Calculated properties

When one Kr atom in a-SiOCN (11 at.% H, Si<sub>40</sub>O<sub>40</sub>N<sub>18</sub>C<sub>10</sub>H<sub>14</sub> supercell) (at the limiting constriction of one cell, ringed by 9 Si, 6 N and 3 O atoms, centre 1.64 Å from the nearest atom of the unperturbed matrix, nearest contact Kr–H at 2.42 Å, in the transition state) is calculated with r²SCAN+rVV10 (remark: the glass is a bond-switching model), the highest harmonic frequency of the guest (host atoms fixed) is 170 cm⁻¹ and the 2nd highest guest harmonic frequency in the frozen-host approximation is 120 cm⁻¹. We ran r²SCAN+rVV10 on one H2O molecule in a-C:H with a hydrogen content of 36 at.% (simulation cell C<sub>96</sub>H<sub>54</sub>) (most stable site in a single supercell, center 2.38 Å from the nearest unperturbed host atom, shortest guest–host distance d(H–H) = 2.19 Å, static) (remark: the glass is a bond-switching model; for the intact gas, which may also react with the glass) and found that its 7th highest harmonic eigenfrequency of the guest with the glass immobilised is 170 cm⁻¹, its 8th highest harmonic eigenfrequency of the guest with the glass immobilised is 130 cm⁻¹ and its 9th highest harmonic eigenfrequency of the guest with the glass immobilised is 80 cm⁻¹. We ran r²SCAN+rVV10 on one H2 molecule in hydrogenated amorphous silicon carbonitride (SiCN:H) with 21% H (modelled as Si46N32C26H28) (at one cell's bottleneck, in a ring of 11 Si, 5 C and 6 N atoms, centred 1.87 Å from the nearest atom of the undisturbed glass, closest contact H to H 1.88 Å, at the transition state) (remark: the glass is a bond-switching model; for the intact gas, which may also react with the glass) and found that its highest harmonic frequency of the guest (host atoms fixed) is 4350 cm⁻¹, its 2nd highest guest harmonic frequency in the frozen-host approximation is 620 cm⁻¹, its harmonic wavenumber ν̃ of the 3rd highest guest mode in a rigid glass matrix is 410 cm⁻¹, its 4th highest harmonic eigenfrequency of the guest with the glass immobilised is 390 cm⁻¹ and its 5th highest harmonic eigenfrequency of the guest with the glass immobilised is 340 cm⁻¹. We ran r²SCAN+rVV10 on one H2O molecule in methylated silica glass (SiCOH) with equal numbers of methyl groups and Si atoms (simulation cell Si<sub>22</sub>C<sub>22</sub>O<sub>33</sub>H<sub>66</sub>) (at rest in the deepest energy well of a single cell, centered 2.72 Å from the closest atom of the undisturbed matrix, with a closest contact of 2.14 Å between H and O) (remark: the glass is a bond-switching model) and found that its 7th highest harmonic eigenfrequency of the guest with the glass immobilised is 130 cm⁻¹, its 8th highest harmonic eigenfrequency of the guest with the glass immobilised is 70 cm⁻¹ and its 9th highest harmonic eigenfrequency of the guest with the glass immobilised is 60 cm⁻¹. When one N2 molecule in amorphous silicon oxyfluoride (SiOF) whose F atomic fraction is 7% (represented by Si<sub>36</sub>F<sub>8</sub>O<sub>68</sub>) (at rest in the deepest energy well of a single cell, centered 3.04 Å from the closest atom of the undisturbed matrix, with a closest contact of 3.05 Å between N and F) is calculated with r²SCAN+rVV10 (remark: the glass is a bond-switching model), the highest harmonic frequency of the guest (host atoms fixed) is 2490 cm⁻¹, the 2nd highest guest harmonic frequency in the frozen-host approximation is 110 cm⁻¹, the harmonic wavenumber ν̃ of the 3rd highest guest mode in a rigid glass matrix is 100 cm⁻¹, the 4th highest harmonic eigenfrequency of the guest with the glass immobilised is 70 cm⁻¹ and the 5th highest harmonic eigenfrequency of the guest with the glass immobilised is 30 cm⁻¹. We ran r²SCAN+rVV10 on one CH4 molecule in phosphosilicate glass (PSG) with P:Si = 1:8 (Si<sub>32</sub>P<sub>4</sub>O<sub>74</sub> model) (TS geometry at one supercell's bottleneck, centred 2.08 Å from the nearest atom of the empty host, with a closest H–O contact of 2.08 Å) (remark: the glass is a bond-switching model) and found that its 7th highest harmonic eigenfrequency of the guest with the glass immobilised is 1350 cm⁻¹, its 8th highest harmonic eigenfrequency of the guest with the glass immobilised is 1340 cm⁻¹, its 9th highest harmonic eigenfrequency of the guest with the glass immobilised is 1340 cm⁻¹, its 10th highest harmonic eigenfrequency of the guest with the glass immobilised is 510 cm⁻¹, its 11th highest harmonic eigenfrequency of the guest with the glass immobilised is 430 cm⁻¹ and its 12th highest harmonic eigenfrequency of the guest with the glass immobilised is 340 cm⁻¹. We ran r²SCAN+rVV10 on one CO molecule in H-free amorphous silicon oxycarbide with 9 at.% C (Si<sub>42</sub>C<sub>10</sub>O<sub>64</sub> model) (at rest in the deepest energy well of a single cell, centered 3.19 Å from the closest atom of the undisturbed matrix, with a closest contact of 3.03 Å between C and O) (remark: the glass is a bond-switching model; for the intact gas, which may also react with the glass) and found that its highest harmonic frequency of the guest (host atoms fixed) is 2190 cm⁻¹, its 2nd highest guest harmonic frequency in the frozen-host approximation is 170 cm⁻¹, its harmonic wavenumber ν̃ of the 3rd highest guest mode in a rigid glass matrix is 100 cm⁻¹, its 4th highest harmonic eigenfrequency of the guest with the glass immobilised is 60 cm⁻¹, its 5th highest harmonic eigenfrequency of the guest with the glass immobilised is 50 cm⁻¹ and its 6th highest harmonic eigenfrequency of the guest with the glass immobilised is 30 cm⁻¹. We ran r²SCAN+rVV10 on one CO2 molecule in BPSG with an atomic ratio B:P:Si = 3:2:14 (modeled as Si<sub>28</sub>B<sub>6</sub>P<sub>4</sub>O<sub>75</sub>) (most stable site in a single supercell, center 2.8 Å from the nearest unperturbed host atom, shortest guest–host distance d(O–O) = 2.78 Å, static) (remark: the glass is a bond-switching model) and found that its highest harmonic frequency of the guest (host atoms fixed) is 2420 cm⁻¹, its 2nd highest guest harmonic frequency in the frozen-host approximation is 1360 cm⁻¹, its harmonic wavenumber ν̃ of the 3rd highest guest mode in a rigid glass matrix is 630 cm⁻¹, its 4th highest harmonic eigenfrequency of the guest with the glass immobilised is 620 cm⁻¹, its 5th highest harmonic eigenfrequency of the guest with the glass immobilised is 180 cm⁻¹ and its 6th highest harmonic eigenfrequency of the guest with the glass immobilised is 140 cm⁻¹. We ran r²SCAN+rVV10 on one CH4 molecule in non-crystalline Si<sub>4</sub>O<sub>5</sub>N<sub>2</sub> (at one cell's bottleneck, in a ring of 6 Si, 1 N and 5 O atoms, centred 1.97 Å from the nearest atom of the undisturbed glass, closest contact H to N 2.04 Å, at the transition state) (remark: a learned potential made the glass) and found that its 13th highest harmonic eigenfrequency of the guest with the glass immobilised is 370 cm⁻¹ and its 14th highest harmonic eigenfrequency of the guest with the glass immobilised is 280 cm⁻¹. When one He atom in non-crystalline Al<sub>2</sub>O<sub>3</sub> (at the transition state in the bottleneck of one simulation cell, within a ring of 4 Al and 4 O, centered 1.82 Å from the nearest atom of the unperturbed glass, shortest contact He···O 1.96 Å) is calculated with r²SCAN+rVV10 (remark: a learned potential made the glass), the highest harmonic frequency of the guest (host atoms fixed) is 860 cm⁻¹ and the 2nd highest guest harmonic frequency in the frozen-host approximation is 740 cm⁻¹. We ran r²SCAN+rVV10 on one Ar atom in non-crystalline Nb<sub>2</sub>O<sub>5</sub> (at rest in the deepest energy well of a single cell, centered 2.98 Å from the closest atom of the undisturbed matrix, with a closest contact of 3.15 Å between Ar and O) (remark: a learned potential made the glass; bonds of the glass change) and found that its highest harmonic frequency of the guest (host atoms fixed) is 90 cm⁻¹, its 2nd highest guest harmonic frequency in the frozen-host approximation is 80 cm⁻¹ and its harmonic wavenumber ν̃ of the 3rd highest guest mode in a rigid glass matrix is 60 cm⁻¹. We ran r²SCAN+rVV10 on one H2O molecule in bond-switch-generated a-SiO<sub>2</sub> of normal density (at rest in the deepest energy well of a single cell, centered 2.32 Å from the closest atom of the undisturbed matrix, with a closest contact of 1.85 Å between H and O) (remark: the glass is a bond-switching model) and found that its highest harmonic frequency of the guest (host atoms fixed) is 3660 cm⁻¹, its 2nd highest guest harmonic frequency in the frozen-host approximation is 3560 cm⁻¹, its harmonic wavenumber ν̃ of the 3rd highest guest mode in a rigid glass matrix is 1540 cm⁻¹, its 4th highest harmonic eigenfrequency of the guest with the glass immobilised is 820 cm⁻¹, its 5th highest harmonic eigenfrequency of the guest with the glass immobilised is 630 cm⁻¹ and its 6th highest harmonic eigenfrequency of the guest with the glass immobilised is 510 cm⁻¹. We ran r²SCAN+rVV10 on one N2 molecule in hydrogenated amorphous silicon carbide (SiC:H) with 42% H (modelled as Si40C44H60) (at one cell's bottleneck, in a ring of 9 Si and 9 C atoms, centred 1.51 Å from the nearest atom of the undisturbed glass, closest contact N to H 1.86 Å, at the transition state) (remark: the glass is a bond-switching model; the top is approximate, as no saddle converged) and found that its highest harmonic frequency of the guest (host atoms fixed) is 2430 cm⁻¹, its 2nd highest guest harmonic frequency in the frozen-host approximation is 320 cm⁻¹, its harmonic wavenumber ν̃ of the 3rd highest guest mode in a rigid glass matrix is 290 cm⁻¹, its 4th highest harmonic eigenfrequency of the guest with the glass immobilised is 220 cm⁻¹ and its 5th highest harmonic eigenfrequency of the guest with the glass immobilised is 170 cm⁻¹. We ran r²SCAN+rVV10 on one H2O molecule in amorphous Si<sub>36</sub>N<sub>22</sub>C<sub>28</sub>H<sub>54</sub> (SiCN:H, [H] = 39 at.%) (at rest in the deepest energy well of a single cell, centered 1.84 Å from the closest atom of the undisturbed matrix, with a closest contact of 1.83 Å between O and H) (remark: the glass is a bond-switching model; for the intact gas, which may also react with the glass) and found that its highest harmonic frequency of the guest (host atoms fixed) is 3810 cm⁻¹, its 2nd highest guest harmonic frequency in the frozen-host approximation is 3420 cm⁻¹, its harmonic wavenumber ν̃ of the 3rd highest guest mode in a rigid glass matrix is 1620 cm⁻¹, its 4th highest harmonic eigenfrequency of the guest with the glass immobilised is 710 cm⁻¹, its 5th highest harmonic eigenfrequency of the guest with the glass immobilised is 430 cm⁻¹ and its 6th highest harmonic eigenfrequency of the guest with the glass immobilised is 320 cm⁻¹. When one H2O molecule in x = 1.75 composition of a-SiOₓ modeled by Si<sub>40</sub>O<sub>70</sub> (at rest in the deepest energy well of a single cell, centered 2.82 Å from the closest atom of the undisturbed matrix, with a closest contact of 2.11 Å between H and O) is calculated with r²SCAN+rVV10 (remark: the glass is a bond-switching model), the highest harmonic frequency of the guest (host atoms fixed) is 3810 cm⁻¹, the 2nd highest guest harmonic frequency in the frozen-host approximation is 3690 cm⁻¹, the harmonic wavenumber ν̃ of the 3rd highest guest mode in a rigid glass matrix is 1620 cm⁻¹, the 4th highest harmonic eigenfrequency of the guest with the glass immobilised is 450 cm⁻¹, the 5th highest harmonic eigenfrequency of the guest with the glass immobilised is 380 cm⁻¹ and the 6th highest harmonic eigenfrequency of the guest with the glass immobilised is 330 cm⁻¹. When one H2O molecule in non-crystalline ZrO<sub>2</sub> (at rest in the deepest energy well of a single cell, centered 2.1 Å from the closest atom of the undisturbed matrix, with a closest contact of 1.40 Å between H and O) is calculated with r²SCAN+rVV10 (remark: a learned potential made the glass; for the intact gas, which may also react with the glass), the highest harmonic frequency of the guest (host atoms fixed) is 3240 cm⁻¹, the 2nd highest guest harmonic frequency in the frozen-host approximation is 2350 cm⁻¹, the harmonic wavenumber ν̃ of the 3rd highest guest mode in a rigid glass matrix is 1660 cm⁻¹, the 4th highest harmonic eigenfrequency of the guest with the glass immobilised is 1000 cm⁻¹, the 5th highest harmonic eigenfrequency of the guest with the glass immobilised is 930 cm⁻¹ and the 6th highest harmonic eigenfrequency of the guest with the glass immobilised is 740 cm⁻¹. We ran r²SCAN+rVV10 on one H2O molecule in non-crystalline Ga<sub>2</sub>O<sub>3</sub> (at rest in the deepest energy well of a single cell, centered 1.92 Å from the closest atom of the undisturbed matrix, with a closest contact of 1.38 Å between H and O) (remark: a learned potential made the glass; for the intact gas, which may also react with the glass) and found that its 7th highest harmonic eigenfrequency of the guest with the glass immobilised is 540 cm⁻¹, its 8th highest harmonic eigenfrequency of the guest with the glass immobilised is 370 cm⁻¹ and its 9th highest harmonic eigenfrequency of the guest with the glass immobilised is 330 cm⁻¹. When one Ne atom in Si<sub>30</sub>C<sub>10</sub>O<sub>55</sub>H<sub>30</sub> supercell representing OSG (SiCOH) with 1 terminal methyl per 3 Si (saddle point at one simulation cell's bottleneck, Si9O9 ring, centered 2.15 Å from the closest atom of the pristine glass, closest contact Ne···H = 2.27 Å) is calculated with r²SCAN+rVV10 (remark: the glass is a bond-switching model), the highest harmonic frequency of the guest (host atoms fixed) is 170 cm⁻¹ and the 2nd highest guest harmonic frequency in the frozen-host approximation is 170 cm⁻¹. When one CO molecule in amorphous H<sub>12</sub>Si<sub>108</sub> (a-Si:H, 10 at.% H) (transition state at the bottleneck of one cell, ring of 16 Si atoms, centered 1.37 Å from the nearest atom of the unperturbed glass, shortest contact C–H 1.89 Å) is calculated with r²SCAN+rVV10 (remark: a learned potential made the glass; for the intact gas, which may also react with the glass), the highest harmonic frequency of the guest (host atoms fixed) is 2080 cm⁻¹, the 2nd highest guest harmonic frequency in the frozen-host approximation is 290 cm⁻¹, the harmonic wavenumber ν̃ of the 3rd highest guest mode in a rigid glass matrix is 220 cm⁻¹, the 4th highest harmonic eigenfrequency of the guest with the glass immobilised is 190 cm⁻¹ and the 5th highest harmonic eigenfrequency of the guest with the glass immobilised is 160 cm⁻¹. When one Ar atom in amorphous Si<sub>44</sub>N<sub>62</sub>H<sub>26</sub> (a model of SiN:H at 20 at.% H concentration) (at rest in the deepest energy well of a single cell, centered 2.05 Å from the closest atom of the undisturbed matrix, with a closest contact of 2.28 Å between Ar and H) is calculated with r²SCAN+rVV10 (remark: the glass is a bond-switching model), the highest harmonic frequency of the guest (host atoms fixed) is 190 cm⁻¹, the 2nd highest guest harmonic frequency in the frozen-host approximation is 130 cm⁻¹ and the harmonic wavenumber ν̃ of the 3rd highest guest mode in a rigid glass matrix is 80 cm⁻¹. We ran r²SCAN+rVV10 on one Kr atom in non-crystalline Si<sub>3</sub>N<sub>4</sub> (at the transition state in the bottleneck of one simulation cell, within a ring of 6 Si and 6 N, centered 1.71 Å from the nearest atom of the unperturbed glass, shortest contact Kr···N 2.45 Å) (remark: a learned potential made the glass; bonds of the glass change) and found that its highest harmonic frequency of the guest (host atoms fixed) is 260 cm⁻¹ and its 2nd highest guest harmonic frequency in the frozen-host approximation is 230 cm⁻¹. When one He atom in non-crystalline AlN (at rest in the deepest energy well of a single cell, centered 2.29 Å from the closest atom of the undisturbed matrix, with a closest contact of 2.34 Å between He and Al) is calculated with r²SCAN+rVV10 (remark: a learned potential made the glass), the highest harmonic frequency of the guest (host atoms fixed) is 530 cm⁻¹, the 2nd highest guest harmonic frequency in the frozen-host approximation is 290 cm⁻¹ and the harmonic wavenumber ν̃ of the 3rd highest guest mode in a rigid glass matrix is 270 cm⁻¹. We ran r²SCAN+rVV10 on one Kr atom in amorphous HfO2 (at one cell's bottleneck, in a ring of 4 Hf and 4 O atoms, centred 1.99 Å from the nearest atom of the undisturbed glass, closest contact Kr to O 2.47 Å, at the transition state) (remark: a learned potential made the glass; bonds of the glass change; a lower path may be missing) and found that its highest harmonic frequency of the guest (host atoms fixed) is 270 cm⁻¹ and its 2nd highest guest harmonic frequency in the frozen-host approximation is 260 cm⁻¹. We ran r²SCAN+rVV10 on one Kr atom in amorphous sp²-bonded BN (at one cell's bottleneck, in a ring of 6 B and 6 N atoms, centred 1.77 Å from the nearest atom of the undisturbed glass, closest contact Kr to B 2.45 Å, at the transition state) (remark: the glass is a bond-switching model) and found that its highest harmonic frequency of the guest (host atoms fixed) is 280 cm⁻¹ and its 2nd highest guest harmonic frequency in the frozen-host approximation is 230 cm⁻¹. When one CH4 molecule in amorphous organosilicate dielectric (SiCOH) averaging 0.67 methyl groups per silicon atom (simulated as Si<sub>27</sub>C<sub>18</sub>O<sub>45</sub>H<sub>54</sub>) (at the transition state in the bottleneck of one cell, centered 1.4 Å from the nearest atom of the unperturbed glass, shortest contact H···H 2.01 Å) is calculated with r²SCAN+rVV10 (remark: the glass is a bond-switching model; what the saddle joins is unconfirmed; the barrier is only a lower bound for its path; one of the path's saddles is unconfirmed, so the barrier may be too low; a lower path may be missing), the 7th highest harmonic eigenfrequency of the guest with the glass immobilised is 1330 cm⁻¹, the 8th highest harmonic eigenfrequency of the guest with the glass immobilised is 1330 cm⁻¹, the 9th highest harmonic eigenfrequency of the guest with the glass immobilised is 1310 cm⁻¹, the 10th highest harmonic eigenfrequency of the guest with the glass immobilised is 390 cm⁻¹, the 11th highest harmonic eigenfrequency of the guest with the glass immobilised is 300 cm⁻¹ and the 12th highest harmonic eigenfrequency of the guest with the glass immobilised is 230 cm⁻¹. We ran r²SCAN+rVV10 on one NH3 molecule in Si<sub>36</sub>O<sub>75</sub>H<sub>6</sub> model of amorphous SiO<sub>2</sub> with a 1:6 OH-to-Si ratio (at the transition state in the bottleneck of one simulation cell, within a ring of 11 Si and 11 O, centered 2.04 Å from the nearest atom of the unperturbed glass, shortest contact H···O 2.18 Å) (remark: the glass is a bond-switching model; one of the path's saddles is unconfirmed, so the barrier may be too low; a lower path may be missing) and found that its 7th highest harmonic eigenfrequency of the guest with the glass immobilised is 350 cm⁻¹, its 8th highest harmonic eigenfrequency of the guest with the glass immobilised is 260 cm⁻¹, its 9th highest harmonic eigenfrequency of the guest with the glass immobilised is 170 cm⁻¹ and its 10th highest harmonic eigenfrequency of the guest with the glass immobilised is 130 cm⁻¹. When one Cl2 molecule in CH<sub>2</sub>-bridged OSG (SiCOH) with CH<sub>2</sub> at 25% of the bridging sites (modeled as Si<sub>32</sub>C<sub>16</sub>O<sub>48</sub>H<sub>32</sub>) (at the limiting constriction of one cell, ringed by 8 Si, 1 C and 7 O atoms, centre 1.9 Å from the nearest atom of the unperturbed matrix, nearest contact Cl–H at 2.37 Å, in the transition state) is calculated with r²SCAN+rVV10 (remark: the glass is a bond-switching model; for the intact gas, which may also react with the glass; one of the path's saddles is unconfirmed, so the barrier may be too low), the highest harmonic frequency of the guest (host atoms fixed) is 560 cm⁻¹, the 2nd highest guest harmonic frequency in the frozen-host approximation is 270 cm⁻¹, the harmonic wavenumber ν̃ of the 3rd highest guest mode in a rigid glass matrix is 250 cm⁻¹, the 4th highest harmonic eigenfrequency of the guest with the glass immobilised is 170 cm⁻¹ and the 5th highest harmonic eigenfrequency of the guest with the glass immobilised is 150 cm⁻¹. We ran r²SCAN+rVV10 on one H2 molecule in non-crystalline Al<sub>2</sub>SiO<sub>5</sub> (saddle-point configuration at one model cell's migration bottleneck, inside a ring containing 5 Al, 1 Si and 6 O, centre 1.75 Å from the nearest atom of the guest-free glass, minimum guest–host distance 1.90 Å (H–O)) (remark: a learned potential made the glass) and found that its highest harmonic frequency of the guest (host atoms fixed) is 4380 cm⁻¹, its 2nd highest guest harmonic frequency in the frozen-host approximation is 1070 cm⁻¹, its harmonic wavenumber ν̃ of the 3rd highest guest mode in a rigid glass matrix is 640 cm⁻¹, its 4th highest harmonic eigenfrequency of the guest with the glass immobilised is 430 cm⁻¹ and its 5th highest harmonic eigenfrequency of the guest with the glass immobilised is 260 cm⁻¹. When one Ar atom in non-crystalline Si<sub>2</sub>N<sub>2</sub>O (saddle-point configuration at one model cell's migration bottleneck, inside a ring containing 6 Si, 5 N and 1 O, centre 1.56 Å from the nearest atom of the guest-free glass, minimum guest–host distance 2.23 Å (Ar–O)) is calculated with r²SCAN+rVV10 (remark: a learned potential made the glass), the highest harmonic frequency of the guest (host atoms fixed) is 420 cm⁻¹ and the 2nd highest guest harmonic frequency in the frozen-host approximation is 290 cm⁻¹. We ran r²SCAN+rVV10 on one H2 molecule in amorphous SiOₓ with x = 1.5 (modelled as Si44O66) (at one cell's lowest site, centred 2.94 Å from the nearest atom of the undisturbed glass, closest contact H to O 2.70 Å, at rest) (remark: the glass is a bond-switching model) and found that its highest harmonic frequency of the guest (host atoms fixed) is 4340 cm⁻¹, its 2nd highest guest harmonic frequency in the frozen-host approximation is 310 cm⁻¹, its harmonic wavenumber ν̃ of the 3rd highest guest mode in a rigid glass matrix is 300 cm⁻¹, its 4th highest harmonic eigenfrequency of the guest with the glass immobilised is 190 cm⁻¹ and its 5th highest harmonic eigenfrequency of the guest with the glass immobilised is 130 cm⁻¹.